formula; space group; system; theory; remark; result
La8RuIrPt2; P2/m; -; DFT-PBEsol; -; density of states N(E) averaged over approximately E_F ± 0.4 eV 1.051 states/eV per atom
NiSiO3; C2/c; neutral missing Ni atom (4-fold site), supercell of 40 atoms; DFT-r2SCAN; doubtful: two programs disagree under PBEsol; total spin moment per cell 16 μ_B
BaSr2FeO5; Immm; (010) face, thickness t = 5.8 Å; DFT-PBEsol; -; electron affinity 4.3 eV
Hf2PdSi2; C2/m; Ge atom occupying a Si lattice site (next to 5 Hf, 3 Pd and 1 Si), 1-in-12 replacement; DFT-r2SCAN; -; ΔE_sub 0.5 eV
Pt4PdNi3Ge8; Cm; -; vdW-DF-cx; -; density of states N(E) averaged over approximately E_F ± 0.4 eV 0.304 states/eV per atom
YPdAs2; P4/nmm; (100) face, thickness t = 12.0 Å; DFT-HSE06; -; work function 4.1 eV
Zr4Ti3N7; P-1; neutral Ti on the Zr site (site 1 of 2), 28-atom cell, μ_i = μ_i(pure element); optB88-vdW; doubtful: it includes the strain energy of another functional's geometry; defect formation energy 0.1 eV
ordered Mg0.75Cd0.25O; Pmn21; Ga atom occupying a Mg lattice site (site 1 of 2), 1-in-12 replacement; DFT-PBEsol; -; ΔE_sub 2.0 eV
Nb4AlC2P; P-6m2; -; DFT-r2SCAN; -; density of states N(E) averaged over approximately E_F ± 0.4 eV 0.368 states/eV per atom
MgRuGa2; P21/c; (010) face, thickness t = 11.1 Å; DFT-PBEsol; -; γ_surf 1.7 J/m²
CaYIr2Ga; C2; neutral missing Ga atom, 35-atom cell, μ_i = μ_i(pure element); DFT-PBEsol; -; defect formation energy 2.9 eV
La6AlBi; P4/mmm; Ga atom occupying an Al lattice site, 1-in-4 replacement; optB86b-vdW; -; density of states N(E) averaged over approximately E_F ± 0.4 eV 1.265 states/eV per atom
CdZn4SeTe4; Cm; -; DFT-PBEsol; -; "a-axis lattice constant 7.427 Å; length of lattice vector b 4.288 Å; c-axis lattice parameter 17.76 Å"
TaW3S5Se3; P3m1; Sb atom occupying a W lattice site (site 1 of 3), 1-in-9 replacement; BEEF-vdW; doubtful: it includes the strain energy of another functional's geometry; ΔE_sub 4.2 eV
Cs3PdH5; P4/mbm; neutral H vacancy (1-fold site), 36-atom cell; DFT-r2SCAN; -; "mean radial displacement of the defect's first coordination shell (positive outward) 0.041 Å; maximum change in position of a host atom 0.158 Å"
MgLa2; Cmcm; (100) surface, 5.7 Å film; DFT-PBEsol; -; work function 3.0 eV